Computed values

Task: estimate the DFT (LDA) result for LuAlO3 [R3m] (on the lattice of BiAlO3).
Answer: hole mass (harmonic mean over directions) 1.042 m_e

Q: What does BLYP give for O9 Si4 Sn1 [#5] (remark: doubtful)?
A: The hole mass (harmonic mean over directions) is 4.118 m_e.